Simulation summary

* GdH2Cl (R-3m): r²SCAN+rVV10 shifted to the HSE06 gap refractive index at 589 nm (E ⊥ c) 2.34, n_c(589 nm) 2.12
* MgV3O(PO4)3 (P21): r²SCAN+U shifted to the HSE06 gap RI at 589 nm (29° from the c axis) 1.78, n(589 nm) at 39° from the a axis 1.94, refractive index at 589 nm for light polarized along b 1.97
* Cr2PaIO8 (Cmmm): r²SCAN shifted to the HSE06 gap refractive index for 589 nm light polarised parallel to the a-axis 2.74, refractive index at 589 nm for light polarized along b 2.45, n_c(589 nm) 2.63
* LaCoO3 (C2/c): r²SCAN+U shifted to the HSE06 gap n(589 nm) at 9° from the a axis 2.31, refractive index at 589 nm for light polarized along b 2.32, refractive index (589 nm, nearly ⊥ ab plane) 2.45